cyclo[C(C(C)(CH3))CHCC(CH2)CHCH] adsorbed on Ru(0001) / rev-vdW-DF2 / adsorbate net charge from Bader charge analysis -1.20 e / adsorption-induced work function change at a coverage of one adsorbate per 1.59 nm² -0.70 eV / largest harmonic frequency of the adsorbed species 3088 cm⁻¹